First-principles data

perovskite CaTiO₃ with 3 Ti replaced by Hf in a supercell of 8 formula units, one SQS realization, zero-stress geometry, s.g. P1, a ≤ b ≤ c in pseudocubic notation by r2SCAN+rVV10 (remark: not checked against measurements; includes local shifts around the defects) → mean polar displacement of Ti along a 0.055 Å, mean polar displacement of Ti along b 0.037 Å, mean polar displacement of Ti along c 0.021 Å
rutile TiO2 with 2 Y for Ti and 1 O vacancy in 8 formula units, lowest arrangement found, (001) film at 0% biaxial strain, space group Imm2, the ideal rutile cell's axes a ≤ b by r2SCAN+rVV10 (remark: not checked against measurements; undoped rutile TiO2 comes out much too soft; includes local shifts around the defects) → mean polar displacement of Ti along a 0.082 Å, mean polar displacement of Ti along b 0.082 Å, mean polar displacement of Ti along c 0.000 Å, ionic polarization from formal charges 10.5 μC/cm²
perovskite SrTiO₃:Zn,Ta (1 Zn_Ti + 2 Ta_Ti per 4 f.u.), most favorable arrangement found, cell and ions relaxed, space group P1, referred to pseudo-cubic axes a ≤ b ≤ c by r2SCAN+rVV10 (remark: not checked against measurements; functionals disagree on whether it's polar; omits the quantum motion that keeps real SrTiO3 non-polar; includes local shifts around the defects) → mean polar displacement of Ti along a 0.011 Å, mean polar displacement of Ti along b 0.001 Å, mean polar displacement of Ti along c 0.007 Å
perovskite SrTiO3 with 1 Hf for Ti in 4 formula units, (001) film clamped to the lattice of SrMoO3, space group P1, pseudocubic axes a ≤ b by PBEsol (remark: not checked against measurements; for one orientation of the dopants; omits the quantum motion that keeps real SrTiO3 non-polar; includes local shifts around the defects) → mean polar displacement of Ti along a 0.068 Å, mean polar displacement of Ti along b 0.066 Å, mean polar displacement of Ti along c 0.082 Å
rutile cell of 12 TiO₂ formula units with 2 Ti replaced with In and 1 O atom removed, lowest-energy configuration found, zero stress, space group Pm, axes of the ideal rutile cell with a ≤ b by LDA (remark: not checked against measurements; the rutile cell can't hold a distortion that may lower it; undoped rutile TiO2 comes out much too soft; includes local shifts around the defects) → mean polar displacement of Ti along a 0.037 Å, mean polar displacement of Ti along b 0.037 Å, mean polar displacement of Ti along c 0.003 Å
perovskite SrTiO₃ with 3 Ti replaced by Hf in a supercell of 8 formula units, one SQS realization, zero-stress geometry, s.g. P1, a ≤ b ≤ c in pseudocubic notation by LDA (remark: not checked against measurements; omits the quantum motion that keeps real SrTiO3 non-polar; includes local shifts around the defects) → mean polar displacement of Ti along a 0.057 Å, mean polar displacement of Ti along b 0.056 Å, mean polar displacement of Ti along c 0.034 Å
rutile cell of 8 TiO₂ formula units with 2 Ti replaced with Al and 1 O atom removed, lowest-energy arrangement identified, zero stress, space group Cm (No. 8), axes of the ideal rutile cell with a ≤ b by LDA (remark: not checked against measurements; a lower form of the rutile cell exists; undoped rutile TiO2 comes out much too soft; includes local shifts around the defects) → mean polar displacement of Ti along a 0.033 Å, mean polar displacement of Ti along b 0.033 Å, mean polar displacement of Ti along c 0.041 Å, ionic polarization from formal charges 11.5 μC/cm²
perovskite SrTiO₃ with 1 Ti replaced by Zr in a supercell of 4 formula units, film orientation: (001), in-plane lattice: clamped to SrVO₃, space group: P4, axes: pseudocubic with a ≤ b by PBEsol (remark: not checked against measurements; for one orientation of the dopants; omits the quantum motion that keeps real SrTiO3 non-polar; includes local shifts around the defects) → mean polar displacement of Ti along a 0.000 Å, mean polar displacement of Ti along b 0.000 Å, mean polar displacement of Ti along c 0.134 Å
TiO₂ in its rutile form, (100) film coherently strained to WO₂, space group C2, axes of the ideal rutile cell by r2SCAN+rVV10 (remark: not checked against measurements; one mode may be slightly unstable; undoped rutile TiO2 comes out much too soft) → mean polar displacement of Ti along a 0.000 Å, mean polar displacement of Ti along b 0.000 Å, mean polar displacement of Ti along c 0.001 Å, ionic polarization from formal charges 0.2 μC/cm²
perovskite SrTiO₃ with 4 Sr replaced by Ba in a supercell of 8 formula units, one quasi-random cell, (001) film at +1% biaxial strain, space group Ama2, pseudocubic axes a ≤ b by r2SCAN+rVV10 (remark: not checked against measurements; for one orientation of the dopants; omits the quantum motion that keeps real SrTiO3 non-polar; includes local shifts around the defects) → mean polar displacement of Ti along a 0.112 Å, mean polar displacement of Ti along b 0.112 Å, mean polar displacement of Ti along c 0.000 Å
perovskite-phase SrTiO₃ with La occupying 1 of the Sr sites and N occupying 1 of the O sites in 8 formula units, most favorable arrangement found, cell and ions relaxed, space group P1, referred to pseudo-cubic axes a ≤ b ≤ c by PBEsol (remark: not checked against measurements; functionals disagree on whether it's polar; omits the quantum motion that keeps real SrTiO3 non-polar; includes local shifts around the defects) → mean polar displacement of Ti along a 0.026 Å, mean polar displacement of Ti along b 0.039 Å, mean polar displacement of Ti along c 0.038 Å
perovskite-phase SrTiO₃, (001) film clamped to the lattice of SrRuO3, space group Cc, pseudocubic axes a ≤ b by PBEsol (remark: not checked against measurements; functionals disagree on how polar it is; its symmetry isn't settled; omits the quantum motion that keeps real SrTiO3 non-polar) → mean polar displacement of Ti along a 0.059 Å, mean polar displacement of Ti along b 0.059 Å, mean polar displacement of Ti along c 0.040 Å
perovskite SrTiO3 with 2 Zr for Ti in 8 formula units, one quasi-random cell, stress-free, space group Cc, pseudocubic axes a ≤ b ≤ c by PBEsol (remark: not checked against measurements; omits the quantum motion that keeps real SrTiO3 non-polar; includes local shifts around the defects) → mean polar displacement of Ti along a 0.045 Å, mean polar displacement of Ti along b 0.045 Å, mean polar displacement of Ti along c 0.129 Å
perovskite SrTiO₃ with 1 Sr replaced by Ba in a supercell of 4 formula units, (001)-oriented film under 0% biaxial strain, space group Pm, pseudocubic axes with a ≤ b by r2SCAN+rVV10 (remark: not checked against measurements; for one orientation of the dopants; omits the quantum motion that keeps real SrTiO3 non-polar; includes local shifts around the defects) → mean polar displacement of Ti along a 0.058 Å, mean polar displacement of Ti along b 0.058 Å, mean polar displacement of Ti along c 0.052 Å
(001)-stacked superlattice of perovskite-structured SrTiO₃ and BaZrO₃, 1 and 1 cation planes in turn, stress-free, space group Pc, pseudocubic axes a ≤ b by LDA (remark: not checked against measurements; omits the quantum motion that keeps real SrTiO3 non-polar) → mean polar displacement of Ti along a 0.121 Å, mean polar displacement of Ti along b 0.121 Å, mean polar displacement of Ti along c 0.061 Å
perovskite-phase SrTiO₃ with Y occupying 1 of the Ti sites and F occupying 1 of the O sites in 8 formula units, most favorable arrangement found, cell and ions relaxed, space group P1, referred to pseudo-cubic axes a ≤ b ≤ c by r2SCAN+rVV10 (remark: not checked against measurements; omits the quantum motion that keeps real SrTiO3 non-polar; includes local shifts around the defects) → mean polar displacement of Ti along a 0.073 Å, mean polar displacement of Ti along b 0.087 Å, mean polar displacement of Ti along c 0.085 Å
TiO₂/ZrO₂ superlattice (rutile phase, (100) stacking), 1 and 1 cation planes in turn, stress-free, space group Cmc21, the ideal rutile cell's axes by r2SCAN+rVV10 (remark: not checked against measurements; undoped rutile TiO2 comes out much too soft) → mean polar displacement of Ti along a 0.000 Å, mean polar displacement of Ti along b 0.000 Å, mean polar displacement of Ti along c 0.231 Å
rutile-structured TiO₂ with Al-for-Ti and Cl-for-O substitutions (2 and 2, respectively, per 8-f.u. supercell), lowest-energy arrangement identified, zero stress, space group Cm (No. 8), axes of the ideal rutile cell with a ≤ b by LDA (remark: not checked against measurements; undoped rutile TiO2 comes out much too soft; includes local shifts around the defects) → mean polar displacement of Ti along a 0.069 Å, mean polar displacement of Ti along b 0.069 Å, mean polar displacement of Ti along c 0.049 Å
8-formula-unit anatase TiO₂ supercell with 1 S substituted for O, stress-free, space group P1, the ideal anatase cell's axes a ≤ b by r2SCAN+rVV10 (remark: not checked against measurements; functionals give different space groups; includes local shifts around the defects) → mean polar displacement of Ti along a 0.074 Å, mean polar displacement of Ti along b 0.018 Å, mean polar displacement of Ti along c 0.001 Å
(Al, Ta) co-doped rutile TiO₂ with 1 Al and 1 Ta on Ti sites in 8 formula units, film orientation: (101), in-plane lattice: clamped to SnO₂, space group: P1, configuration: lowest in energy found, axes: ideal rutile cell by PBEsol (remark: not checked against measurements; for one orientation of the dopants; undoped rutile TiO2 comes out much too soft; includes local shifts around the defects) → mean polar displacement of Ti along a 0.063 Å, mean polar displacement of Ti along b 0.004 Å, mean polar displacement of Ti along c 0.010 Å
BaTiO₃ (perovskite) with vacancy concentrations of 1/8 V_Ba and 1/8 V_O per formula unit, lowest-energy configuration found, zero stress, space group Cm, pseudocubic axes with a ≤ b ≤ c by LDA (remark: not checked against measurements; includes local shifts around the defects) → mean polar displacement of Ti along a 0.051 Å, mean polar displacement of Ti along b 0.051 Å, mean polar displacement of Ti along c 0.100 Å
perovskite-phase CaTiO₃, (111) film at +2% biaxial strain, space group Pc, pseudocubic axes a ≤ b ≤ c by PBEsol (remark: not checked against measurements) → mean polar displacement of Ti along a 0.041 Å, mean polar displacement of Ti along b 0.041 Å, mean polar displacement of Ti along c 0.086 Å
Y/Ta co-substituted anatase TiO₂ with 1 Y and 1 Ta on the Ti sublattice per 8 f.u., space group P1, fully optimized lattice, most stable atomic arrangement found, axes referred to ideal anatase with a ≤ b by r2SCAN+rVV10 (remark: not checked against measurements; includes local shifts around the defects) → mean polar displacement of Ti along a 0.004 Å, mean polar displacement of Ti along b 0.016 Å, mean polar displacement of Ti along c 0.060 Å
Ga/P co-substituted anatase TiO₂ with 1 Ga and 1 P on the Ti sublattice per 16 f.u., space group P1, fully optimized lattice, most stable atomic arrangement found, axes referred to ideal anatase with a ≤ b by PBEsol (remark: not checked against measurements; includes local shifts around the defects) → mean polar displacement of Ti along a 0.010 Å, mean polar displacement of Ti along b 0.006 Å, mean polar displacement of Ti along c 0.011 Å